Calculated properties

lithium tantalum nitride (Li2Ta3N5) (C2/m) / r2SCAN meta-GGA / DOS at EF: 0.15 per eV per atom
Au3Sn2Ge2 (C2/m) / r2SCAN meta-GGA / DOS at EF: 0.32 per eV per atom
Ta-Nb-V compound TaNb6V (Cmmm) / r2SCAN meta-GGA / DOS at EF: 1.22 per eV per atom
yttrium palladium antimonide (Y4Pd15Sb) (P4/mmm) / r2SCAN meta-GGA / DOS at EF: 0.24 per eV per atom
Rh8SnGe2 (Immm) / r2SCAN meta-GGA / DOS at EF: 0.85 per eV per atom
calcium thallium lead nitride (Ca7Tl2PbN2) (Cmmm) / r2SCAN meta-GGA / DOS at EF: 0.39 per eV per atom
strontium scandium platinum germanide (Sr2ScPt3Ge4) (P-4m2) / r2SCAN meta-GGA / DOS at EF: 0.46 per eV per atom
Mg-Hf-Rh compound Mg5HfRh6 (Cmmm) / r2SCAN meta-GGA / DOS at EF: 0.38 per eV per atom
Li-Ru-Pd-Ga compound Li4RuPdGa2 (P-4m2) / r2SCAN meta-GGA / DOS at EF: 0.30 per eV per atom
barium ruthenium silicide (BaRuSi) (P4/nmm) / r2SCAN meta-GGA / DOS at EF: 0.49 per eV per atom
Mn2MgAsO4 (C2/c) / r2SCAN+U / DOS at EF: 0.017 per eV per atom
La-Mg-Pd-In compound La3Mg3Pd2In (P-62m) / r2SCAN meta-GGA / DOS at EF: 0.56 per eV per atom
La-Mg-Cu compound LaMgCu2 (Pmmn) / r2SCAN meta-GGA / DOS at EF: 0.74 per eV per atom
Sc8RuIr2 (C2/m) / r2SCAN meta-GGA / DOS at EF: 1.06 per eV per atom
Ti-Fe-Al compound Ti5Fe6Al (Immm) / r2SCAN meta-GGA / DOS at EF: 0.26 per eV per atom
palladium gallium sulfide (Pd3Ga2S2) (R-3m) / r2SCAN meta-GGA / DOS at EF: 0.32 per eV per atom